First-principles data

formula & symmetry & system & method & remark & result \\
\hline
Ru & No. 194 & (0001) cleavage with P replacing Ru atoms at the fracture plane, 3.95 P per nm² or 1 per 4 primitive cells of the plane, neutral cell, cut between atomic planes 2.13 Å apart & DFT-r2SCAN & not checked against measurements & energy per unit cross-sectional area to cleave into two relaxed surfaces 4.62 J m⁻² \\
Ge–Si oxidation by HO₂⁻(aq) in SiGe modeled as the Ge(SiH₃)F₂-SiH₃ cluster & - & 3 further explicit waters, etchant at 1 mol/L, multistep oxidation & ωB97M-V/SMD//B3LYP-D4 & this method missed its lab check & Gibbs free energy of the reactant complex relative to the separated reactants at 25 °C 8.6 kJ/mol; ΔG of the first intermediate (adduct) vs. separated reactants at 25 °C -31.7 kJ/mol; Gibbs energy of the second transition state relative to the separated reactants (Si-O forms, Ge-Si breaks and Ge-O breaks, 25 °C) 20.0 kJ/mol; Gibbs free energy of the second intermediate (bond cleaved, nothing in its place) relative to the separated reactants at 25 °C -51.6 kJ/mol; Gibbs energy of the third transition state relative to the separated reactants (Ge-O forms and O-O breaks, 25 °C) -7.5 kJ/mol; free energy of the product complex with respect to the isolated reactants at 25 °C -507.0 kJ/mol \\
EtNH2 adsorbed on hydroxylated anatase TiO2(001), with 4.7 terminal OH per nm² & - & coverage 0.78 per nm², intact & ωB97M-V//r2SCAN+rVV10 & not checked against measurements; the real surface's reconstruction is left out; at best metastable, as a reacted form is lower in r2SCAN+rVV10 & electronic adsorption energy ΔE_ads, exothermic negative -1.13 eV \\
ordered Hf₀.₅Zr₀.₅O₂ & No. 7 & Mg_Hf, net spin 1 μB at charge +1 and 0 μB at charge 0, in a metastable form at charge 0 & DD-r2SCAN & the same atoms are lower as another defect; such values missed their lab check & effective phonon frequency ħΩ for charge state +1 in the +1/0 configuration coordinate diagram 34 meV; Franck–Condon shift d_FC in charge state 0, from the geometry of charge state +1 1.57 eV; Huang–Rhys factor in charge state 0, starting from the geometry of charge state +1 37; effective phonon frequency ħΩ for charge state 0 in the +1/0 configuration coordinate diagram 38 meV; FWHM at 0 K of the luminescence from electron capture by a centre of charge +1 0.62 eV \\